Calculated properties

1. dissociative ionization of gaseous CHClI2 into CHClI + I⁺ + 2 e⁻ by electron impact: ωB97M-V//ωB97X-D3(BJ) 0 K thermochemical limit for the reaction 12.15 eV
2. splitting of a free MoF4Cl2 molecule into neutral MoF3Cl2 and F fragments: r²SCAN-D4//ωB97X-D3(BJ) (remark: not checked against measurements) BDE(0 K) 3.69 eV
3. grain boundary diffusion of Cu along the Σ3(112)[1-10] symmetric tilt boundary of fcc Al: GGA-PBEsol (remark: the same calculation in r2SCAN missed its lab check; may depend on the cell's width) activation energy difference relative to bulk diffusion, along the easiest direction -0.67 eV, segregation-corrected activation energy difference, Q_gb + E_seg − Q_bulk (easiest direction) -0.91 eV
4. polar orthorhombic (Pca21) ZrO2 with Sc on 6.25% of the cation sites and Nb on 6.25% of the cation sites, stress-free, one quasi-random Zr28Sc2Nb2O64 cell: HSE (remark: not checked against measurements) one third of the trace of the optical dielectric tensor 4.74
5. gaseous ZrI3, name: zirconium triiodide: binary-encounter-Bethe (BEB) theory on Hartree-Fock orbitals with an ωB97M-V threshold (remark: not checked against measurements; Hartree-Fock's electronic state may differ from DFT's) Maxwell-averaged electron ionisation rate coefficient ⟨σv⟩ at T_e = 2 eV 1e-15 m³/s, Maxwell-averaged electron ionisation rate coefficient ⟨σv⟩ at T_e = 3 eV 7.4e-15 m³/s, Maxwell-averaged electron ionisation rate coefficient ⟨σv⟩ at T_e = 5 eV 4.1e-14 m³/s, Maxwell-averaged electron ionisation rate coefficient ⟨σv⟩ at T_e = 10 eV 1.8e-13 m³/s
6. gaseous PdOCl⁺, triplet, cation of: chlorooxopalladium: ωB97M-V//ωB97X-D3(BJ) (remark: the singlet is spin-contaminated, so the true gap may differ much; spin-contaminated) E_el(S = 0) − E_el(S = 1) 0.27 eV
7. TiN(111) with a mixed O/OH termination (O:OH = 2:1) filling all sites of the next N layer, N atom (in C6H20N3Sn, which has no bond to the surface; bonded to 2 C and Sn) of reacted Sn(NMe2)4 (split into C6H20N3Sn (with H2 from the slab, with no bond to the surface) and C2H7N (with H from the slab, with no bond to the surface)), adsorption density 1.08 nm⁻²: r²SCAN ΔSCF on r²SCAN+rVV10 geometries (remark: its lab check passed, but had no case like this; an idealized termination; other products may be lower) N 1s CLS in the initial-state approximation, relative to the substrate peak -0.90 eV
8. solid In(C14H26N3)(Me)2 (C14H26N3 has SMILES CC(C)(C)NCc1ccc(CNC(C)(C)C)[n-]1), molecular crystal, space group P-1, Z = 2 in the primitive cell, hypothetical structure based on the Al analogue: rev-vdW-DF2 (remark: this method missed its lab check on differences between like compounds; the real compound may be bridged, and far less volatile; this functional's sublimation energies depend on the pseudopotentials) energy of sublimation in the static-lattice approximation 144.6 kJ mol⁻¹, heat of sublimation at 298 K (approximated as static energy − 2RT) 139.7 kJ mol⁻¹, negative of the intermolecular lattice energy 153.3 kJ mol⁻¹, negative of the monomer deformation energy in the crystal (−E_def) -8.7 kJ mol⁻¹
9. hydroxylated α-cristobalite SiO2(101) (4.9 OH/nm², single silanols), etch step (*O)3Si(SH) + HCl(g) → (*O)2SiCl(SH) + *OH (HCl breaking the Si-O back bond), 1.63 nm² slab model: HSE06-D3(BJ)//r²SCAN+rVV10 (remark: not checked against measurements) E_ads of the reactant (negative if bound) -0.44 eV, energy change on forming the product from the separated reactants 0.93 eV, energy change on forming the product from the separated reactants at the most favourable site identified 0.08 eV
10. gaseous WOS, name: oxosulfidotungsten: ωB97M-V//ωB97X-D3(BJ) (remark: a ground state's spin is unsure; spin-contaminated) singlet-to-triplet electronic energy change 0.03 eV
11. entrance-channel complex of the gas-phase AlCl3 + Si2H6 → AlHCl2 + SiH3SiH2Cl exchange reaction, spin-zero state: ωB97X-D3(BJ) ΔS(298 K, 1 bar) relative to separated reactants -140.3 J/(mol K), Al···Si separation in the additional bonding contact between the reactants 3.02 Å, bond order (Mayer) of the additional Al···Si bonding interaction between the reactants 0.17, q_Hirshfeld (first reactant fragment) -0.15 e
12. clean Mo(110), reaction [O]* + MoO2Cl2 → Cl* + [O]MoO2Cl* at a full inhibitor layer of CF3COOH (bound by CF3COOH → C2OF3* + O* + ½ H2; 3.9 per nm²), slab cell with a surface area of 1.54 nm²: rev-vdW-DF2//r²SCAN+rVV10 (remark: not checked against measurements) reaction energy before product desorption, relative to the separated reactants -0.34 eV, reaction energy from the separated reactants to the separated products 3.54 eV